DFT results

crystal & symmetry & method & site moments (Rh) [μB] \\
\hline
La2Rh2AsPO2 & P4mm & DFT (r2SCAN) & 0.25 \\